Computed values

Calculations on ordered MgSn0.5Si0.5N2 (space group I-4) with r2SCAN meta-GGA yield a hole mass (harmonic mean over directions) of 1.099 m_e, a shear modulus (Hill average) of 84.00 GPa, a Young's modulus (Hill average) of 214.1 GPa, an elastic constant C11 of 237.8 GPa and an elastic constant C12 of 104.4 GPa.
With HSE06+D3(BJ), we obtain for ordered SbSe1.5S0.5 (space group Cm) a hole mass (harmonic mean over directions) of 0.344 m_e, a shear modulus (Hill average) of 14.27 GPa, a Young's modulus (Hill average) of 37.37 GPa, a highest zone-centre vibration of the computed cell of 334.1 cm⁻¹, an energy of mixing from SbSe2 and SbS2 in the C2/m structure of -6.809 meV/atom and a Poisson's ratio (Hill average) of 0.310.
With r2SCAN+rVV10, we obtain for Ag2HfCl6 (space group P-31m) (remark: doubtful) a hole mass (harmonic mean over directions) of 1.881 m_e.
Calculations on BAlIn2N3P (space group Amm2) with r2SCAN+rVV10 yield a hole mass (harmonic mean over directions) of 0.506 m_e and an energy of mixing from BAl3N3P and BIn3N3P in the Amm2 structure of 61.59 meV/atom.
Calculations on Ba2AuP (space group R-3m) with GGA-PBEsol (remark: doubtful) yield a hole mass (harmonic mean over directions) of 1.849 m_e.
With r2SCAN meta-GGA, we obtain for BaSrHf3Se8 (space group Cm) (remark: doubtful) a hole mass (harmonic mean over directions) of 0.794 m_e.
With GGA-PBEsol, we obtain for ordered Mg0.25Cd0.5Zn0.25Te (space group Cm) a hole mass (harmonic mean over directions) of 0.278 m_e, a shear modulus (Hill average) of 14.48 GPa, a Young's modulus (Hill average) of 38.90 GPa, a highest zone-centre vibration of the computed cell of 264.8 cm⁻¹, an energy of mixing from Cd3ZnTe4 and Mg3ZnTe4 in the Cm structure of 0.827 meV/atom and a Poisson's ratio (Hill average) of 0.343.
Calculations on ordered Rb3Au2Br0.5Cl0.5 (space group I4/mmm) with vdW-DF-C09 yield a hole mass (harmonic mean over directions) of 0.255 m_e.
Calculations on CsKSe (space group P42/mmc) with SG4 yield a hole mass (harmonic mean over directions) of 1.808 m_e, a shear modulus (Hill average) of 5.16 GPa, a Young's modulus (Hill average) of 13.84 GPa, an elastic constant C11 of 22.32 GPa and an elastic constant C12 of 12.31 GPa.
Calculations on ordered Mg0.5Zn0.25Cd0.25Te (space group Pm) with PBEsol+D3(BJ) yield a hole mass (harmonic mean over directions) of 0.309 m_e.
Calculations on B3PAsSb (space group Cm) with r2SCAN meta-GGA yield a hole mass (harmonic mean over directions) of 0.238 m_e.
Calculations on ordered Na2Se0.25S0.75 (space group Pm-3m) with GGA-PBEsol (remark: doubtful) yield a hole mass (harmonic mean over directions) of 0.881 m_e.
Calculations on VS2IBr (space group P-1) with r2SCAN+D3(BJ) (remark: doubtful) yield a hole mass (harmonic mean over directions) of 2.536 m_e.
With optPBE-vdW, we obtain for ordered Zr0.5Ti0.5SnC2 (space group P3m1) a hole mass (harmonic mean over directions) of 0.485 m_e.
Calculations on ordered Sr0.5Ca0.5TiN2 (space group P4mm) with vdW-DF2 yield a hole mass (harmonic mean over directions) of 0.473 m_e, a shear modulus (Hill average) of 36.93 GPa, a Young's modulus (Hill average) of 100.5 GPa, an elastic constant C11 of 161.5 GPa and an elastic constant C12 of 150.5 GPa.
Calculations on Fr2PI4Br (space group I4mm) with GGA-PBEsol yield a hole mass (harmonic mean over directions) of 1.227 m_e, a shear modulus (Hill average) of 4.65 GPa, a Young's modulus (Hill average) of 11.80 GPa, an elastic constant C11 of 12.26 GPa, an elastic constant C12 of 4.75 GPa and an elastic constant C13 of 7.26 GPa.